First-principles data

[r2SCAN] a Ga vacancy near the interface of SiO2 on the polar faces of GaN, 3.9 Å into the GaN from interface 2, the N face, (000-1), of GaN against SiO2, at a site bonded to 4 N (remark: one site in one model; shallow levels aren't counted; the defect moves or rebonds away from this site): stable charge state at the VBM of GaN = 3 e, charge state with the lowest formation energy for E_F at the CBM of GaN = -3 e